Simulation summary

In2O5Sn (Pnma, #62), (012) surface
functional: r2SCAN
surface energy: 1.1 J m-2

rhombohedral thulium carbodiimide, (11-20) surface
functional: r²SCAN+rVV10
surface energy: 0.8 J m-2

CdCu2Se2SiTe2 (C2, #5), (100) surface
functional: r2SCAN
remark: may be polar
surface energy: 0.6 J m-2

wurtz-stannite Cu2HgS4Si, (120) surface
functional: r2SCAN
surface energy: 0.2 J m-2

BaRh3Sb2 (C2/m), (11-3) surface
functional: r2SCAN
surface energy: 0.9 J m-2

LaSbTe (P4/nmm, #129), (001) surface
functional: r2SCAN
surface energy: 0.3 J m-2

V-phase Ni4Si7Ti4, (312) surface, no spin
functional: r2SCAN
surface energy: 1.9 J m-2

Cu16Fe7NiSe32Sn8 (Cm, #8), (001) surface
functional: r2SCAN
surface energy: 0.4 J m-2

Hf2O6Ti (P21/c, #14), (001) surface
functional: r2SCAN
surface energy: 1.4 J m-2

CaPd4Sb2 (P42/mnm, #136), (100) surface
functional: r2SCAN
surface energy: 1.0 J m-2

HfO4W (Cmmm, #65), (100) surface
functional: r2SCAN
surface energy: 1.4 J m-2

AgCuGeHgTe4 (I-4, #82), (103) surface
functional: r2SCAN
surface energy: 0.3 J m-2

ordered Mg0.5Cd0.5Te0.75Se0.25 (C2, #5), (210) surface
functional: r²SCAN+rVV10
surface energy: 0.5 J m-2

Ga3HoRu (Pm-3m, #221), (100) surface
functional: r²SCAN+rVV10
surface energy: 1.8 J m-2

Mn3NSn antiperovskite, (100) surface
functional: r2SCAN
surface energy: 0.9 J m-2

Ba2Gd2O5 (P4mm, #99), (101) surface
functional: r2SCAN
remark: may be polar
surface energy: 0.8 J m-2

yttrium(III) telluride (Y2Te3) (Fddd, #70), (103) surface
functional: r2SCAN
surface energy: 0.4 J m-2

InPt2Y (P63/mmc, #194), (11-20) surface
functional: r2SCAN
surface energy: 1.3 J m-2

perovskite O3TiY (Pnma, #62), (100) surface
functional: r2SCAN
surface energy: 1.3 J m-2

Sc3Sn7 (Cmmm, #65), (130) surface
functional: r2SCAN
surface energy: 0.7 J m-2

MgZn2-type Mo2Ni3Si, (10-13) surface
functional: r2SCAN
surface energy: 2.9 J m-2

WC-type SeZr (P-6m2, #187), (10-10) surface
functional: r²SCAN+rVV10
surface energy: 1.7 J m-2

PbZn15Si8O32 (P1), (121) surface
functional: r2SCAN
surface energy: 0.7 J m-2

ordered Ta0.5Nb0.5S2 (Pm, #6), (001) surface
functional: optB86b-vdW
surface energy: 0.2 J m-2

PrPd2As2 (I4/mmm), (116) surface
functional: r2SCAN
surface energy: 0.8 J m-2

GaMn2Pt5 (Cmmm, #65), (010) surface
functional: r2SCAN
surface energy: 1.9 J m-2

AlGeP (Imm2, #44), (312) surface
functional: r²SCAN+rVV10
surface energy: 1.2 J m-2

O10Sr4Zr3 (Pbca, #61), (001) surface
functional: r2SCAN
surface energy: 0.8 J m-2

Cu23Sn6 (Fm-3m), (110) surface
functional: r2SCAN
surface energy: 1.1 J m-2

CdHf3N (Pm-3m, #221), (110) surface
functional: r2SCAN
surface energy: 2.1 J m-2

Ta7Ni6 (R-3m), (10-11) surface, no spin
functional: r2SCAN
surface energy: 2.8 J m-2

AgGaMg2Se4 (I-42m, #121), (102) surface
functional: r²SCAN+rVV10
surface energy: 0.6 J m-2